First-principles data

| Formula | Functional | Remark | Hole barrier from WSeTe into MoTeS [eV] |
|---|---|---|---|
| MoTeS on WSeTe | r2SCAN+rVV10 with HSE06 band edges | unreliable, as it has next to no gap; this method failed a lab check: barrier for holes | 1.29 |